Computed values

When O2 Si1 in P3$_1$21, #152 (low-quartz structure, uniaxial strain ⊥ (11$\bar{2}$0), laterally clamped) is calculated with PBEsol, the true tensile stress (at 30.8% tensile strain) is 40.6 GPa.
We ran LAK on r2SCAN geometries on an O atom (bonded to 2 In and 1 Ga; 3.69 Å from the defect) at interstitial H (charge +1; as a hydroxyl; nearest metals In at 2.6 Å, In at 2.6 Å, Zn at 3.7 Å, Zn at 3.7 Å and Zn at 3.8 Å) in InGaZnO$_4$ in a low-density amorphous state at 4.75 g/cm³ (remark: such values missed their lab check; a learned potential made the glass) and found that its quadrupole coupling C_Q of ¹⁷O is 5.50 MHz.
When an O atom (bonded to 1 In and 2 Zn; 3.98 Å from the defect) at interstitial H (charge -1; as H on metal; nearest metals Zn at 1.6 Å, In at 2.0 Å, In at 3.3 Å, Ga at 3.4 Å and In at 3.6 Å) in amorphous In-Ga-Zn-O (In:Ga:Zn = 2:2:1) is calculated with r2SCAN (remark: not checked against measurements; a learned potential made the glass; usually not the lowest form at this charge; includes a lasting rearrangement of the glass; without the cell's charged background, about 0.2 eV higher per unit of positive charge; with the core hole its sign may differ), the initial-state O 1s binding-energy shift (relative to its element's mean in the defect-free film) is -0.72 eV and the initial-state O 1s binding-energy shift (relative to the same atom without the defect) is -0.09 eV.
We ran ωB97M-V//r2SCAN+rVV10 on the reaction MoCl5 → MoCl4* + Cl* (dissociative adsorption) on bare α-Al2O3(0001) (1.37 nm² cell) (remark: not checked against measurements) and found that its adsorption energy before reaction (negative if bound) is -3.20 eV.
We ran r2SCAN + transition-state theory with r2SCAN vibrations on V_Hf-V_Al divacancy in Al1 Hf1 in Cmcm, #63 (remark: this method missed its lab check on diffusion in compounds; a lower path may exist) and found that its log10 of the defect's own diffusion coefficient in cm²/s at 300 °C (along a) is -9.8.
When the reaction W(OH)Cl4* → WOCl4* + H* on Si-terminated tetragonal WSi2(112) is calculated with optB88-vdW//rev-vdW-DF2 (remark: this method puts whole depositions too far uphill; the surface itself rearranges), the reaction energy (each species adsorbed separately) is -0.59 eV.
We ran RPBE on a lone Ir adatom at a square-microfaceted A step on Ru(0001) (remark: the same calculation in r2SCAN+rVV10 missed its lab check on metal adatoms) and found that its adsorption energy at the step's foot, from the free atom (negative if bound) is -6.477 eV.
When Ba on Ge's site in zinc-blende GeSi in F-43m (with the pure elements as reservoirs) is calculated with rev-vdW-DF2 with HSE06 band edges (remark: not converged with the cell's size; not checked against measurements), the formation energy with Fermi level in mid gap is 2.74 eV and the most stable charge with Fermi level in mid gap is -1 e.
We ran r2SCAN+rVV10 on antipolar orthorhombic (Pbca) HfO2 with In on 6.25% of the cation sites and Nb on 6.25% of the cation sites (stress-free, one quasi-random Hf28In2Nb2O64 cell) and found that its volume per cation site is 32.84 Å³.
We ran r2SCAN-D4//ωB97X-D3(BJ) on gaseous TiBr⁻ (triplet, anion of: titanium monobromide) (remark: the singlet is spin-contaminated, so the true gap is probably about twice this) and found that its electronic energy of the singlet relative to the triplet is 0.53 eV.
When wurtzite AlN with Ga on 16.7% of the cation sites (stress-free, one quasi-random Al40Ga8N48 cell) is calculated with PBEsol, the static permittivity perpendicular to c (at fixed strain) is 8.54 and the static permittivity along c (at fixed strain) is 9.95.
When an O atom (bonded to 2 In and 1 Zn; to 2 In and 2 Zn without the defect; 3.30 Å from the defect) at an O vacancy (charge +2; the missing O was bonded to 1 In, 1 Ga and 2 Zn; nearest metals Zn at 1.9 Å, In at 2.4 Å, Zn at 2.8 Å, Ga at 2.8 Å and Ga at 3.6 Å) in amorphous In-Ga-Zn oxide (In:Ga:Zn = 2:1:1) is calculated with HSE06 on r2SCAN geometries (remark: such values missed their lab check; a learned potential made the glass; includes a lasting rearrangement of the glass), the quadrupole coupling C_Q of ¹⁷O is 3.16 MHz.
When Cp-covered Rh(111) (A = 1.01 nm²) is calculated with optB88-vdW//rev-vdW-DF2 (remark: not checked against measurements), the mean formation energy per adsorbate (1.0 per nm², against CH4(g) and H2(g)) is 3.69 eV, the mean formation energy per adsorbate (2.0 per nm², against CH4(g) and H2(g)) is 3.80 eV, the mean formation energy per adsorbate (3.0 per nm², against CH4(g) and H2(g)) is 3.96 eV and the mean formation energy per adsorbate (4.0 per nm², against CH4(g) and H2(g)) is 4.40 eV.
We ran r2SCAN on Sc/Ta co-substituted Pca2₁ ZrO$_2$ (Sc on 6.25% of cation sites, Ta on 6.25% of cation sites) (fully relaxed at zero stress, one Zr$_{28}$Sc$_2$Ta$_2$O$_{64}$ special quasirandom structure, uniform switching path that exchanges the polar and spacer layers) (remark: the same calculation in r2SCAN+rVV10 missed its lab check; another path to the same state is lower; real films switch at far lower fields) and found that its intrinsic coercive field from the path's steepest slope (forward) is 11.8 MV/cm and its intrinsic coercive field from the path's steepest slope (backward) is 11.3 MV/cm.
We ran PBEsol on sphalerite-type ZnO with Be occupying 41.7% of the cation sublattice (zero stress, one Zn$_{28}$Be$_{20}$O$_{48}$ special quasirandom structure (SQS)) (remark: not checked against measurements) and found that its lattice constant a is 4.227 Å.
When the gas-phase dissociative electron attachment e⁻ + BH2Me → BH2 + CH3⁻ is calculated with ωB97M-V//ωB97X-D3(BJ) (remark: not checked against measurements), the thermochemical threshold energy at 0 K is 4.52 eV.
When the removal of one surface atom as SiCl(g) on Si(111):H, one H on each top Si atom, after substituting Cl for 2.6 H per nm² (cell area 1.15 nm²) is calculated with rev-vdW-DF2//r2SCAN+rVV10 (remark: not checked against measurements; an upper bound), the removal energy (at the easiest site found, with any ligands taken from the surface) is 5.80 eV.
When polar orthorhombic HfO$_2$ (space group 29) with a cation-site Te fraction of 6.25% (mechanically free, single Hf$_{30}$Te$_2$O$_{64}$ SQS, monodomain, long axis as 1, polarization as 3, sign of P taken from the fluorite reference) is calculated with PBEsol (remark: not checked against measurements), the elastic constant C11 is 372 GPa, the elastic constant C22 is 379 GPa, the elastic constant C33 is 373 GPa, the elastic constant C23 is 128 GPa, the elastic constant C13 is 117 GPa and the elastic constant C12 is 150 GPa.
When an O atom (bonded to 1 In, 2 Ga and 1 Zn; 3.46 Å from the defect) at interstitial H (charge +1; as a hydroxyl; nearest metals Zn at 2.4 Å, Ga at 2.4 Å, In at 2.7 Å, Zn at 3.1 Å and In at 3.1 Å) in amorphous In-Ga-Zn-O (In:Ga:Zn = 1:3:2) is calculated with r2SCAN (remark: not checked against measurements; a learned potential made the glass; without the cell's charged background, about 0.2 eV higher per unit of positive charge; with the core hole its sign may differ), the initial-state O 1s binding-energy shift (relative to its element's mean in the defect-free film) is 0.54 eV and the initial-state O 1s binding-energy shift (relative to the same atom without the defect) is 0.19 eV.
When zinc blende AlN with Gd on 8.33% of the cation sites (stress-free, one quasi-random Al44Gd4N48 cell) is calculated with LDA (remark: not checked against measurements), the energy relative to the wurtzite phase is 52.8 meV per formula unit.
When TiCl$_4$ on GaN(0001) terminated by a 3:1 mix of OH and H$_2$O on the top Ga atoms (coverage 0.95 × 10¹⁴ cm⁻², molecular state) is calculated with r2SCAN+rVV10 (remark: not checked against measurements; partly dissociated, with a bond stretched by over 18%; the slab has an unscreened polarization field; the surface is metastable, as it has a lower form; a bond of the surface opens), the adsorption energy (negative if bound) is -1.51 eV.
When an oxygen vacancy close to the interface between amorphous SiO$_2$ and ($\bar{2}$01) β-Ga$_2$O$_3$ (1.0 Å into the β-Ga2O3 from interface 1, total charge 0, reaction: the O vacancy + H2 → 2 H on its cations) is calculated with r2SCAN + transition-state theory with a kT/h prefactor (remark: one path at one site in one model; not checked against measurements), the log10 of the zero-point-corrected forward rate per second (at 125 °C) is -9.1, the log10 of the zero-point-corrected forward rate per second (at 400 °C) is 0.1, the log10 of the zero-point-corrected reverse rate per second (at 125 °C) is -10.8 and the log10 of the zero-point-corrected reverse rate per second (at 400 °C) is -0.9.
When gaseous IrCp(C2Me2)(CO) (name: (2-butyne)(carbonyl)(cyclopentadienyl)iridium) is calculated with binary-encounter-Bethe (BEB) theory on Hartree-Fock orbitals with an ωB97M-V threshold (remark: not checked against measurements; Hartree-Fock's electronic state may differ from DFT's), the peak total electron-impact ionization cross section is 28.7 Å² and the electron energy at the peak of the ionization cross section is 76 eV.
We ran r2SCAN+rVV10 on Ir_3 cluster on TiN(111) with O at 100% of the next-layer N sites (most stable horizontal arrangement) (remark: the flat form may be barely stable, or a saddle; an idealized termination) and found that its shortest Ir-Ir distance within the cluster is 2.38 Å, its shortest distance to a surface O atom is 2.01 Å, its net Bader charge on the cluster is 0.66 e, its net Hirshfeld spin moment on the cluster is 3.0 μB and its adhesion energy against the free cluster frozen in this shape (positive if bound) is 2.89 eV.
We ran HSE06 on the vacancy–silicon complex (Vac$_{\mathrm{N}}$–Si$_{\mathrm{N}}$) in beta-Si$_3$N$_4$ in P6$_3$/m, #176 (q = +1, S = 1/2, 3-fold and 3-fold coordinated N sites with mean Si–N distances of 1.73 and 1.74 Å, approximate C1 symmetry) and found that its net spin on all the N atoms is 0.29 electrons and its net spin on all the Si atoms is 0.71 electrons.
When the vacancy–fluorine complex (Vac$_{\mathrm{N}}$–F$_{\mathrm{O}}$) in sinoite (Si$_2$N$_2$O) (charge +1, spin 1/2, about C1 symmetry, nucleus: F with 1 Si at 1.66 Å, part of the defect, 3.23 Å from the atom with the most spin) is calculated with HSE06 (remark: this charge is never the stable one), the net spin on the atom (in its Voronoi cell) is 0.018 electrons, the net s spin on the atom (in its PAW sphere) is 0.001 electrons and the net p spin on the atom (in its PAW sphere) is 0.006 electrons.
When H adatom on free-standing monolayer 2H-WS$_2$ is calculated with HSE06 (remark: such sites, shapes and spins missed their lab check), the net spin moment (charge +1) is 0.0 μB, the distance from the H atom to its nearest neighbour, S (charge +1) is 1.35 Å, the height of the H atom above the sheet's outer atomic plane (charge +1) is 1.25 Å, the Bader charge of the H atom (charge +1) is 0.11 e, the net spin moment (charge 0) is 1 μB and the distance from the H atom to its nearest neighbour, S (charge 0) is 1.40 Å.
We ran scalar-relativistic r2SCAN on an isolated pair of neutral Ti and Mo atoms (lowest electronic state found, spin-unrestricted) and found that its net number of unpaired spins (0.25 Å apart) is 2, its net number of unpaired spins (0.3 Å apart) is 2, its net number of unpaired spins (0.35 Å apart) is 4, its net number of unpaired spins (0.4 Å apart) is 4, its net number of unpaired spins (0.45 Å apart) is 2 and its net number of unpaired spins (0.5 Å apart) is 0.00.
We ran DD-PBE0 on HSE06 geometries on magnesium incorporated on the tin sublattice in rutile SnO$_2$ (charge +1, spin 3/2, about Cs symmetry, nucleus: Sn with 6 O at 2.02 to 2.08 Å, 3.61 Å from the atom with the most spin, mean of 2 alike) (remark: a lower, rearranged state exists; the ground state is unsure) and found that its net spin on the atom (in its Voronoi cell) is -0.001 electrons.
When one H2O molecule in HfSiO$_4$ with an amorphous structure (in the limiting constriction of one cell, whose centre lies 1.93 Å from the nearest atom of the undistorted network, shortest contact 1.71 Å for H···O) is calculated with rev-vdW-DF2 on r2SCAN+rVV10 geometries (remark: not checked against measurements; a learned potential made the glass; for the intact gas, which may also react with the glass; the gas only turns or shifts at the saddle; the barrier is only a lower bound for its path), the barrier to permeation (highest point of the easiest path through the glass, relative to the free gas) is 0.81 eV and the barrier to diffusion (highest point of the easiest path through the glass, relative to the lowest site) is 2.36 eV.
When the breaking of the Ge-O bond in a cluster model of GeO$_2$, GeCl$_3$-OGeH$_3$, on reaction with H$_3$PO$_4$ in the aqueous phase (with 3 extra explicit water molecules and 1 M etchant, via an associative route) is calculated with LC-ωPBE-D3(BJ)/SMD//B3LYP-D4 (remark: this method missed its lab check), the Gibbs energy of the product complex relative to the separated reactants (25 °C) is 32.3 kJ/mol.
We ran transition-state theory on r2SCAN+rVV10 on tetrakis(dimethylamido)hafnium adsorbed on hydroxylated monoclinic ZrO2(-111), with 4.5 bridging OH per nm² (1.33 nm² cell) (remark: not checked against measurements; includes a rearrangement of the surface) and found that its Arrhenius activation energy of molecular desorption (250 °C) is 2.84 eV, its log10 of the prefactor of molecular desorption in s⁻¹ (250 °C) is 25.3, its log10 of the rate constant of molecular desorption in s⁻¹ (150 °C) is -8.6, its log10 of the rate constant of molecular desorption in s⁻¹ (250 °C) is -2.1, its log10 of the rate constant of molecular desorption in s⁻¹ (350 °C) is 2.3 and its log10 of the rate constant of molecular desorption in s⁻¹ (450 °C) is 5.4.